{"compound": "(La, W) co-doped anatase TiO2 (2 La_Ti + 1 W_Ti in 16 f.u.)", "system": "energetically most favorable arrangement found, stress-free cell (P1), referred to ideal anatase axes with a ≤ b, mechanically clamped single-domain response at 0 K", "method": "DFT-LDA", "remark": "the same calculation in r2SCAN+rVV10 missed its lab check; the cell is polar, so this may be a frozen ferroelectric's response", "lowest principal value of the static dielectric constant κ": 23.5, "intermediate principal static relative permittivity": 42.9, "largest principal zero-frequency dielectric constant": 52.1}
{"compound": "anatase TiO2 with 1 In for Ti and 1 Ta for Ti in 16 formula units", "system": "lowest arrangement found, stress-free, space group Pm, the ideal anatase cell's axes a ≤ b, single domain at 0 K and fixed strain", "method": "r2SCAN+rVV10 with PBEsol's Born charges and ε∞", "remark": "this method missed its lab check; functionals disagree on whether it's polar", "lowest principal value of the static dielectric constant κ": 24.8, "intermediate principal static relative permittivity": 65.1, "largest principal zero-frequency dielectric constant": 87.3}
{"compound": "(Y, Sb) co-doped anatase TiO2 (1 Y_Ti + 1 Sb_Ti in 16 f.u.)", "system": "energetically most favorable arrangement found, stress-free cell (C2), referred to ideal anatase axes with a ≤ b, mechanically clamped single-domain response at 0 K", "method": "GGA-PBEsol", "remark": "the same calculation in r2SCAN+rVV10 missed its lab check; the cell is polar, so this may be a frozen ferroelectric's response", "lowest principal value of the static dielectric constant κ": 25.0, "intermediate principal static relative permittivity": 57.6, "largest principal zero-frequency dielectric constant": 60.6}
{"compound": "rutile TiO2 with 1 In for Ti and 1 Sb for Ti in 16 formula units", "system": "lowest arrangement found, stress-free, space group P1, the ideal rutile cell's axes a ≤ b, single domain at 0 K and fixed strain", "method": "r2SCAN+rVV10 with PBEsol's Born charges and ε∞", "remark": "this method missed its lab check; the rutile cell can't hold a distortion that may lower it; functionals disagree over twofold along one direction; functionals disagree on whether it's polar; the cell is polar, so this may be a frozen ferroelectric's response; undoped rutile TiO2 comes out much too soft", "lowest principal value of the static dielectric constant κ": 184, "intermediate principal static relative permittivity": 220, "largest principal zero-frequency dielectric constant": 560}
{"compound": "perovskite BaTiO3 with 4 Na for Ba and 4 Ta for Ti in 8 formula units", "system": "one quasi-random cell, stress-free, space group Cc, pseudocubic axes a ≤ b ≤ c, single domain at 0 K and fixed strain", "method": "r2SCAN+rVV10 with PBEsol's Born charges and ε∞", "remark": "this method missed its lab check; a very soft mode makes the permittivity uncertain along one axis; the cell is polar, so this may be a frozen ferroelectric's response; its force constants are noisier than usual", "lowest principal value of the static dielectric constant κ": 102, "intermediate principal static relative permittivity": 164, "largest principal zero-frequency dielectric constant": 232}
{"compound": "layered Ruddlesden-Popper perovskite Sr4Zr3O10", "system": "(001) layer, 0% equibiaxial strain, P21/c monodomain, Ruddlesden-Popper aristotype axes a ≤ b, constant-strain conditions at 0 K", "method": "DFT-LDA", "remark": "not checked against measurements; the Ruddlesden-Popper cell can't hold tilts that may lower it", "lowest principal value of the static dielectric constant κ": 21.0, "intermediate principal static relative permittivity": 28.3, "largest principal zero-frequency dielectric constant": 32.8}
{"compound": "rutile-based superlattice of TiO2 and GeO2 layered parallel to the (101) plane", "system": "alternating 1 and 3 cation planes, relaxed to zero stress, space group P21/c, ideal rutile axes, single-domain response at constant strain and 0 K", "method": "r2SCAN+rVV10 with PBEsol's Born charges and ε∞", "remark": "this method missed its lab check; undoped rutile TiO2 comes out much too soft", "lowest principal value of the static dielectric constant κ": 16.6, "intermediate principal static relative permittivity": 71.2, "largest principal zero-frequency dielectric constant": 76.7}
{"compound": "rutile-structured TiO2 with Y-for-Ti and Cl-for-O substitutions (1 and 1, respectively, per 16-f.u. supercell)", "system": "Cm symmetry, lowest in energy of the configurations tested, zero-stress cell, axes as in ideal rutile (a ≤ b), single domain at constant strain and 0 K", "method": "r2SCAN+rVV10 with PBEsol's Born charges and ε∞", "remark": "this method missed its lab check; the rutile cell can't hold a distortion that may lower it; a very soft mode makes the permittivity uncertain along one axis; the cell is polar, so this may be a frozen ferroelectric's response; undoped rutile TiO2 comes out much too soft", "lowest principal value of the static dielectric constant κ": 30.6, "intermediate principal static relative permittivity": 126, "largest principal zero-frequency dielectric constant": 210}
{"compound": "BaTiO3 in the perovskite structure with 6 Nd and 6 Al substituting for Ba and Ti, respectively, per 8 f.u.", "system": "one quasi-random cell, stress-free, space group Ama2, pseudocubic axes a ≤ b ≤ c, single domain at 0 K and fixed strain", "method": "GGA-PBEsol", "remark": "the same calculation in r2SCAN+rVV10 missed its lab check; its symmetry isn't settled; one mode may be slightly unstable", "lowest principal value of the static dielectric constant κ": 35.3, "intermediate principal static relative permittivity": 37.4, "lower bound on the highest principal static permittivity": 31}
{"compound": "neodymium- and fluorine-doped TiO2 anatase (1 Nd in place of titanium and 1 F in place of oxygen in 16 formula units)", "system": "energetically most favorable arrangement found, stress-free cell (P1), referred to ideal anatase axes with a ≤ b, mechanically clamped single-domain response at 0 K", "method": "GGA-PBEsol", "remark": "the same calculation in r2SCAN+rVV10 missed its lab check; the cell is polar, so this may be a frozen ferroelectric's response", "lowest principal value of the static dielectric constant κ": 30.0, "intermediate principal static relative permittivity": 52.5, "largest principal zero-frequency dielectric constant": 67.8}
{"compound": "BaTiO3 in the perovskite structure with 2 Nd and 2 Al substituting for Ba and Ti, respectively, per 8 f.u.", "system": "a single quasirandom cell relaxed at zero stress, Cm, a ≤ b ≤ c in the pseudocubic frame, one domain at 0 K, clamped strain", "method": "DFT-LDA", "remark": "the same calculation in r2SCAN+rVV10 missed its lab check; a very soft mode makes the permittivity uncertain along one axis; the cell is polar, so this may be a frozen ferroelectric's response", "lowest principal value of the static dielectric constant κ": 69.3, "intermediate principal static relative permittivity": 91.6, "largest principal zero-frequency dielectric constant": 510}
{"compound": "Ba-substituted perovskite SrTiO3 (4 Ba on Sr sites per 8 formula units)", "system": "one quasi-random cell, (111) film at -2% biaxial strain, space group C2/c, pseudocubic axes a ≤ b ≤ c, single domain at 0 K and fixed strain", "method": "DFT-LDA", "remark": "the same calculation in r2SCAN+rVV10 missed its lab check; a very soft mode makes the permittivity uncertain normal to the film; functionals disagree over twofold along one direction; functionals disagree on whether it's polar; for one orientation of the dopants; its symmetry isn't settled; omits the quantum motion that keeps real SrTiO3 non-polar", "lowest principal value of the static dielectric constant κ": 330, "intermediate principal static relative permittivity": 406, "lower bound on the highest principal static permittivity": 2300}
{"compound": "Ruddlesden-Popper Sr5Ti4O13 with 4 Pb for Sr in 2 formula units", "system": "lowest arrangement found, stress-free, space group P-1, the ideal Ruddlesden-Popper cell's axes a ≤ b, single domain at 0 K and fixed strain", "method": "DFT-LDA", "remark": "the same calculation in r2SCAN+rVV10 missed its lab check", "lowest principal value of the static dielectric constant κ": 100, "intermediate principal static relative permittivity": 171, "largest principal zero-frequency dielectric constant": 191}
{"compound": "Ruddlesden-Popper Ba4Zr3O10", "system": "(001) film at 0% biaxial strain, space group Cmce, the ideal Ruddlesden-Popper cell's axes a ≤ b, single domain at 0 K and fixed strain", "method": "DFT-LDA", "remark": "not checked against measurements; its symmetry isn't settled", "lowest principal value of the static dielectric constant κ": 28.2, "intermediate principal static relative permittivity": 42.9, "largest principal zero-frequency dielectric constant": 55.1}
{"compound": "Ba-substituted perovskite SrTiO3 (4 Ba on Sr sites per 8 formula units)", "system": "one quasi-random cell, (110) film clamped to the lattice of SrRuO3, space group Cc, pseudocubic axes a ≤ b, single domain at 0 K and fixed strain", "method": "GGA-PBEsol", "remark": "the same calculation in r2SCAN+rVV10 missed its lab check; functionals disagree over twofold along one direction; functionals give different space groups; for one orientation of the dopants; the cell is polar, so this may be a frozen ferroelectric's response; omits the quantum motion that keeps real SrTiO3 non-polar", "lowest principal value of the static dielectric constant κ": 69.1, "intermediate principal static relative permittivity": 96.9, "largest principal zero-frequency dielectric constant": 540}
{"compound": "Ruddlesden-Popper Sr4Ti3O10 with 2 Pb for Sr in 2 formula units", "system": "lowest arrangement found, stress-free, space group P1, the ideal Ruddlesden-Popper cell's axes a ≤ b, single domain at 0 K and fixed strain", "method": "GGA-PBEsol", "remark": "the same calculation in r2SCAN+rVV10 missed its lab check; a very soft mode makes the permittivity uncertain along one axis; functionals disagree on whether it's polar; the cell is polar, so this may be a frozen ferroelectric's response", "lowest principal value of the static dielectric constant κ": 83.9, "intermediate principal static relative permittivity": 262, "largest principal zero-frequency dielectric constant": 411}